Calculated properties

With r²SCAN, we obtain for the nearest metal to an H on metal at interstitial H (charge -1) in underdense amorphous InGaZnO4 of density 4.75 g/cm³ (remark: such values missed their lab check; a learned potential made the glass; most sites include a lasting rearrangement of the glass; most sites probably have a lower form) a mean absolute ⁶⁷Zn quadrupolar coupling constant C_Q over 7 sites where that atom is Zn of 21.6 MHz, a ⁶⁷Zn C_Q magnitude (min of 7 Zn sites) of 13.0 MHz, an unsigned ⁶⁷Zn QCC (C_Q), max. over 7 Zn sites of 53.4 MHz and a 1σ variation over 7 Zn sites in the unsigned ⁶⁷Zn NMR quadrupolar coupling C_Q of 14.3 MHz.